Task: estimate the r2SCAN result for Ac2 Bi1 Ir1 O8 (space group No. 2).
Answer: rms vibrational amplitude of bismuth along a single axis at T = 0 K 0.028 Å, rms vibrational amplitude of actinium along a single axis at T = 0 K 0.030 Å, rms vibrational amplitude of iridium along a single axis at T = 0 K 0.027 Å and rms vibrational amplitude of oxygen along a single axis at T = 0 K 0.058 Å

Task: estimate the r2SCAN result for Bi1 O6 Sb1 Sn1 (space group No. 163).
Answer: rms vibrational amplitude of bismuth along a single axis at T = 0 K 0.032 Å, rms vibrational amplitude of tin along a single axis at T = 0 K 0.031 Å, rms vibrational amplitude of antimony along a single axis at T = 0 K 0.030 Å and rms vibrational amplitude of oxygen along a single axis at T = 0 K 0.056 Å

Q: What does r2SCAN give for Al2 Cr3 Cu1 Se8 (space group No. 160)?
A: The rms vibrational amplitude of copper along a single axis at T = 0 K is 0.049 Å, the rms vibrational amplitude of aluminum along a single axis at T = 0 K is 0.052 Å, the rms vibrational amplitude of chromium along a single axis at T = 0 K is 0.042 Å and the rms vibrational amplitude of selenium along a single axis at T = 0 K is 0.040 Å.

Task: estimate the r2SCAN result for As1 B2 P1 (space group No. 122).
Answer: rms vibrational amplitude of boron along a single axis at T = 0 K 0.052 Å, rms vibrational amplitude of arsenic along a single axis at T = 0 K 0.033 Å and rms vibrational amplitude of phosphorus along a single axis at T = 0 K 0.040 Å